Computed values

Heusler HfPd2Sn (Fm-3m)
functional: hybrid DFT (HSE06)
energy of formation: -0.89 eV/atom

Rb2S (dirubidium sulfide) (P42/mnm)
functional: r²SCAN+rVV10
remark: doubtful: it includes the strain energy of another functional's geometry
energy of formation: -1.12 eV/atom
measured: Rb2S (Fm-3m): formation enthalpy -361 kJ/mol (298 K)

Au2Mo3 (I4/mmm)
functional: mBEEF
energy of formation: 0.14 eV/atom

SrLaCo2N2 (P-4m2)
functional: hybrid DFT (HSE06)
remark: doubtful: a missing or small moment may come from starting with too little spin, or none
energy of formation: -0.41 eV/atom

Tl2VF4 (I4/mmm)
functional: DFT (r2SCAN)
energy of formation: -2.41 eV/atom

ordered Hf2Te0.25Se0.25S0.5 (Imm2)
functional: DFT (r2SCAN)
energy of formation: -0.92 eV/atom

ordered K0.5Na0.5MgGe2O5F (C2/m)
functional: hybrid DFT (HSE06)
energy of formation: -2.24 eV/atom

SnCd4S5 (Imm2)
functional: BEEF-vdW
energy of formation: -0.59 eV/atom